First-principles data

Formula & Functional & Remark & Result \\
\hline
gas-phase reaction Zr(NMe2)3(NEtMe) → Zr(NMe2)3 + NEtMe & ωB97M-V//PBE0-D3(BJ) & not checked against measurements & DH_298 (bond dissociation enthalpy) 370.8 kJ mol⁻¹; Gibbs free energy change of the reaction at 298 K and 1 bar 315 kJ mol⁻¹; Gibbs free energy change of the reaction at 500 K and 1 bar 275 kJ mol⁻¹; Gibbs free energy change of the reaction at 700 K and 1 bar 236 kJ mol⁻¹ \\
gas-phase reaction InCl2(NHiPr) → InCl2 + NHiPr & PBE0-D3(BJ) & not checked against measurements & DH_298 (bond dissociation enthalpy) 249.6 kJ mol⁻¹; ΔS of reaction at T = 298 K and p = 1 bar 185 J/(mol K) \\